{"compound": "monoclinic HfO2", "space_group": "P21/c", "system": "Mo on Hf's site, net spin 0 μB at charge +2 and 1 μB at charge +1", "method": "r2SCAN meta-GGA", "remark": "such values missed their lab check", "emission width at 0 K (electron capture at charge +2) [eV]": 0.53}